Compound; Space group; Case; Functional; Remark; Result
DyAl3C3(10-10); P63/mmc; -; r2SCAN; 4f levels left out; VBM depth below vacuum 3.87 eV
C40 TaSi2; -; dilute limit of V doping; r2SCAN; -; "V solution enthalpy -1.16 eV; solution enthalpy ΔH_sol of V at the solid solubility limit 0.24 eV; misfit volume of V -4.9 Å3"
TlSbP2Se6; P21; -; r2SCAN+rVV10; -; total magnetic moment per atom 0.00 μB per atom
Cs2Te4O9; I-42d; -; LAK; -; E_f -1.39 eV/atom
Ag4Ir3Nb(SO4)8; C2/m; -; r2SCANh; -; cell volume per atom 12.8 Å^3/atom
M-SmTaO4; -; -; HSE06 (on a learned potential's structures, which DFT didn't relax again where its forces were small, with any size correction from that potential's own relaxations, and in HSE06's lattice); here with no correction for the supercell's size; activation energy for oxygen migration in all three dimensions by the vacancy mechanism, calculated with HSE06 1.07 eV
TbIrGa3(103); Pnma; -; r2SCAN; -; specific surface energy 1.35 J/m2
Ti6N5(131); C2/m; -; the study of adsorption in HSE06 (starting from r2SCAN's structures); -; "H adsorption energy (HSE06) -0.55 eV; Cl adsorption energy (HSE06) -2.11 eV; HSE06 adsorption energy of H relative to that of Cl 1.56 eV"
Zr6AuIn(211); Pm-3; -; r2SCAN; -; specific surface energy 1.77 J/m2
HgCd2SeS2(100); Imm2; against: water; band alignment (HSE06, as a correction to r2SCAN+rVV10); -; "band-edge margin for hydrogen production at pH 7 with the HSE06 hybrid functional -1.07 eV; E(O₂/H₂O) − E_V (HSE06, pH 7) 1.05 eV; lower of the HER and OER driving forces at pH 7 for the most stable facet (HSE06) -1.07 eV"
HoSc2Fe9(10-14); R-3m; -; r2SCAN; -; specific surface energy 2.08 J/m2
ordered Hf0.5Zr1.5C; P-3m1; dilute limit of As doping; r2SCAN; -; "heat of solution of arsenic on the carbon sublattice -1.21 eV; ΔH_sol(As on C site) at saturation 2.10 eV; misfit volume of substitutional arsenic on the carbon sublattice 11.3 Å3"